compound  theory  remark  log10(k∞,max/s⁻¹) at 200 °C  log10(k∞,max/s⁻¹) at 300 °C  log10(k∞,max/s⁻¹) at 400 °C
gas-phase reaction Re(CF3)(CO)5 → Re(CO)5 + CF3  a collision-limit estimate on CCSD(T)//PBE0-D3(BJ)  not checked against measurements  -13.6  -8.0  -4.0